Simulation summary

When a neutral Zn-on-Te antisite in Zn4S3Te (P-4m2) (32-atom cell) is calculated with GGA-PBEsol, the mean radial shift ⟨Δr⟩ of the defect's first neighbours (negative if inward) is -0.128 angstrom and the maximum host-atom displacement is 0.365 angstrom.
We ran GGA-PBEsol on a Si_C center in Ta2CN (P-6m2) (1 in every 8 substituted) and found that its substitution energy is 3.37 eV.
When InGaAsSb (P3m1) is calculated with r²SCAN, the K_0 is 55 GPa.
When the (11-20) surface of Cd2SnS2Se (P3m1) (4.0 Å film) is calculated with r2SCAN+D3(BJ), the valence band maximum below the vacuum level is 5.81 eV.
When the (010) surface of CaCuIn2 (Cmcm) (16.0 Å film) is calculated with HSE, the work function Φ is 3.02 eV.
When a (100)-oriented surface of intermetallic SrMg2Bi2 (C2/m) (slab thickness = 9.8 Å) is calculated with WC (remark: doubtful: it includes the strain energy of another functional's geometry), the specific surface energy is 0.67 J/m2.
We ran PBEsol+SOC on VO2 (vanadium dioxide) (Cmcm) and found that its electronic DOS in a window of about ±0.4 eV centered on the Fermi energy is 0.462 states/eV per atom, its max. atomic spin moment m_s is 1.643 μ_B and its maximum absolute site-resolved orbital moment m_orb is 0.048 μ_B.
When a (10-11)-oriented surface of intermetallic Ag2Cu2In (R-3m) (slab thickness = 10.0 Å) is calculated with r²SCAN, the electronic DOS in a window of about ±0.2 eV centered on the Fermi energy is 0.280 states/eV per atom.